Computed values

MgZnIn2F6 (Fm-3m) was studied in r²SCAN, where its ΔE(VB1–VB2) equals 0.13 eV. NaAcCl4 (I41/amd) was studied in r2SCAN+rVV10, where its ΔE(VB1–VB2) equals 0.22 eV.